Computed values

Crystal & Symmetry & Case & Theory & Remark & Result & measured \\
\hline
CuPt-ordered In0.5Al0.5P & R3m, No. 160 & biaxial ε_∥ = -4.5%, (0001) plane & PBEsol+D3(BJ) & - & volume 20.9 Å^3/atom & - \\
orthorhombic LaNbO6Sr2 & Amm2, No. 38 & - & r²SCAN & - & calculated E_g^dir 2.517 eV & - \\
cubic niobium(IV) oxide & Fm-3m, No. 225 & - & AM05 & doubtful: it includes the strain energy of another functional's geometry & formation energy per atom -2.29 eV/atom & NbO2 (deformed rutile, I41/a): formation enthalpy = -187.8 kcal/mol (298.15 K, third-law analysis of data at 1100-1300 K, equilibrium with Nb) \\
AlHO2 & - & nanosheet, +2.4% in-plane uniaxial strain perpendicular to the shortest lattice vector & PBEsol & - & conduction-band effective mass 0.65 m_e & - \\
orthorhombic ordered In0.625Sc0.375N & P222, No. 16 & - & SevenNet-l3i5 (machine-learned potential) & without LO-TO splitting & highest optical phonon frequency at Γ 592 cm^-1 & - \\
orthorhombic Ag5CuSn2 & Pmm2, No. 25 & +0.5% axial strain in the [010] direction & PW91 & - & volume 18.8 Å^3/atom & - \\
monoclinic ordered Mg0.5Zn0.5Te & Cm, No. 8 & ordered Cm structure with 54% unlike-atom pairs & PET-OMat-S (machine-learned potential) & - & ΔE relative to the Cm ordered structure (58% unlike pairs) 2.922 meV/atom & - \\
monoclinic ordered SnS0.5Se1.5 & Pm, No. 6 & - & SCAN & - & calculated E_g^dir 0.970 eV & - \\
tetragonal Te5Tl2 & I4/m, No. 87 & - & optB88-vdW & doubtful: it includes the strain energy of another functional's geometry & formation energy per atom 0.01 eV/atom & - \\
PbSnTe2 & - & nanosheet & PBEsol & doubtful & CBM depth below vacuum 3.52 eV & - \\
orthorhombic BaGe2Si2Zr & Imm2, No. 44 & - & PBE & - & volume 22.7 Å^3/atom & - \\
orthorhombic CaO6SrZr2 & Imm2, No. 44 & under 15 GPa pressure & SevenNet-0+D3(BJ) (machine-learned potential) & - & volume 12.6 Å^3/atom & - \\